Simulation summary

| Compound | Case | Functional | Remark | Result |
|---|---|---|---|---|
| CCHCHCHCC* → CCHCHCHC* + C* on Rh(111) | - | optB88-vdW//rev-vdW-DF2 | not checked against measurements | reaction energy at infinite separation of the adsorbed species -0.29 eV |
| low-density non-crystalline InGaZnO4 (mass density 4.75 g/cm³) | Zn atom (bonded to 4 O; 2.68 Å from the defect) at an O vacancy holding two H (charge +2; as one H on metal and a hydroxyl; the missing O was bonded to 2 In and 1 Zn; nearest metals In at 2.0 Å, Zn at 2.5 Å, Zn at 2.8 Å, Zn at 3.7 Å and Ga at 4.0 Å) | HSE06 on r2SCAN geometries | such values missed their lab check; a learned potential made the glass; includes a lasting rearrangement of the glass | ⁶⁷Zn C_Q 28.0 MHz |